According to r²SCAN, Zr3Co3Zn2Hg (No. 38) ((001) plane strained biaxially by -1.5%) (remark: doubtful) has a total energy per atom referenced to zero strain of 4.273 meV/atom and a half-trace of the in-plane stress tensor (compression negative) of -2.888 GPa.
According to PBEsol, Mo3S4 (No. 148) (-2.25% [1-100] uniaxial strain) has a total energy per atom referenced to zero strain of 2.435 meV/atom and an applied uniaxial stress (σ > 0 for tension) of -1.731 GPa.
At the MACE-MPA-0 (machine-learned potential) level, Ba3Mn2FeO9 (No. 156) ((0001) plane strained biaxially by -0.75%) (remark: doubtful) shows a total energy per atom referenced to zero strain of 1.218 meV/atom and a half-trace of the in-plane stress tensor (compression negative) of -2.030 GPa.
At the r²SCAN level, Sc3GaAl4N8 (No. 8) ((010) plane strained biaxially by -1%) shows a total energy per atom referenced to zero strain of 2.284 meV/atom and a half-trace of the in-plane stress tensor (compression negative) of -2.899 GPa.
According to MACE-MPA-0 (machine-learned potential), UMn2Ge2 (No. 139) ((001) plane strained biaxially by +2.4%) has a total energy per atom referenced to zero strain of 6.641 meV/atom and a half-trace of the in-plane stress tensor (compression negative) of 2.609 GPa.
At the PET-MAD-S 1.6 (machine-learned potential) level, TcPt3O6 (No. 65) (under biaxial strain of +3% in the (010) plane, other dimensions fixed) (remark: doubtful: it relaxed to a cell whose proportions differ from the given one's by over 8%) shows a total energy per atom referenced to zero strain of 31.22 meV/atom and a half-trace of the in-plane stress tensor (compression negative) of 13.61 GPa.
At the rSCAN level, B20 CrGe (No. 198) ((001) plane strained biaxially by -1%) (remark: doubtful) shows a total energy per atom referenced to zero strain of 2.525 meV/atom and a half-trace of the in-plane stress tensor (compression negative) of -3.067 GPa.
According to r²SCAN, In2Si2O7 (No. 227) ([001]–[110] shear strain: +5.4%) has a total energy per atom referenced to zero strain of 7.782 meV/atom and a shear stress σ_s of 4.854 GPa.
According to PBEsol, HfNiGa (No. 189) (+1% [0001] uniaxial strain) (remark: doubtful: the k-mesh, or the interpolation on it, may be too coarse) has a total energy per atom referenced to zero strain of 0.694 meV/atom and an applied uniaxial stress (σ > 0 for tension) of 1.263 GPa.
According to PET-OMat-S (machine-learned potential), Mg5NiIn (P4/mmm) (+1.5% biaxial strain in the (001) plane) has a total energy per atom referenced to zero strain of 1.854 meV/atom and a half-trace of the in-plane stress tensor (compression negative) of 0.935 GPa.
At the PET-MAD-S 1.6 (machine-learned potential) level, wurtzite-stannite Cu2CdGeS4 (Pmn21) (+1% biaxial strain in the (010) plane) shows a total energy per atom referenced to zero strain of 1.441 meV/atom and a half-trace of the in-plane stress tensor (compression negative) of 1.152 GPa.
According to MACE-MPA-0 (machine-learned potential), Al4CO4 (No. 36) (-0.5% [100] uniaxial strain) has a total energy per atom referenced to zero strain of 0.210 meV/atom and an applied uniaxial stress (σ > 0 for tension) of -1.069 GPa.
According to SevenNet-l3i5 (machine-learned potential), KLiZnO2 (No. 12) (+2.4% [001] uniaxial strain) has a total energy per atom referenced to zero strain of 2.190 meV/atom and an applied uniaxial stress (σ > 0 for tension) of 2.161 GPa.
At the PET-OMat-S (machine-learned potential) level, LaYScGaC (Pmmm) (+1.6% biaxial strain in the (001) plane) shows a total energy per atom referenced to zero strain of 5.540 meV/atom and a half-trace of the in-plane stress tensor (compression negative) of 2.385 GPa.
At the r²SCAN level, AgIn3As2Te2 (P-4m2) (+2.25% shear strain between [001] and [100]) shows a total energy per atom referenced to zero strain of 1.104 meV/atom and a shear stress σ_s of 0.521 GPa.
At the BEEF-vdW level, GaAl4N2P3 (R3m) (-1.6% biaxial strain in the (10-10) plane) shows a total energy per atom referenced to zero strain of 5.496 meV/atom and a half-trace of the in-plane stress tensor (compression negative) of -3.307 GPa.
At the r²SCAN+rVV10+SOC level, TiAu4 (I4/m) (+2% biaxial strain in the (001) plane, other dimensions held) shows a total energy per atom referenced to zero strain of 14.18 meV/atom and a half-trace of the in-plane stress tensor (compression negative) of 6.529 GPa.
At the r²SCAN level, W4CuAgGa2 (No. 6) (under biaxial strain of +3% in the (001) plane, other dimensions fixed) (remark: doubtful) shows a total energy per atom referenced to zero strain of 34.48 meV/atom.
According to r²SCAN, Rb2TaNbO6 (No. 44) ([010]–[100] shear strain: +3.38%) has a total energy per atom referenced to zero strain of 5.154 meV/atom and a shear stress σ_s of 3.598 GPa.
At the HSE06 level, SrCuMnGe2 (No. 119) (+2% [001] uniaxial strain) (remark: doubtful) shows a total energy per atom referenced to zero strain of 2.159 meV/atom and an applied uniaxial stress (σ > 0 for tension) of 1.661 GPa.
At the PBEsol level, AuSbO2 (No. 166) ((0001) plane strained biaxially by -2%) shows a total energy per atom referenced to zero strain of 4.364 meV/atom and a half-trace of the in-plane stress tensor (compression negative) of -1.879 GPa.
At the PBEsol level, Pb6Cd4Se4TeS5 (No. 6) (-1.5% [100] uniaxial strain) shows a total energy per atom referenced to zero strain of 1.104 meV/atom and an applied uniaxial stress (σ > 0 for tension) of -0.891 GPa.
At the r²SCAN level, Au2CuSn4 (No. 12) ((010) plane strained biaxially by +1.5%) (remark: doubtful) shows a total energy per atom referenced to zero strain of 3.512 meV/atom.
At the rigid-ion Morse (force field) level, post-perovskite Fe2O3 (No. 63) ((001) plane strained biaxially by -0.8%) shows a total energy per atom referenced to zero strain of 1.785 meV/atom and a half-trace of the in-plane stress tensor (compression negative) of -4.036 GPa.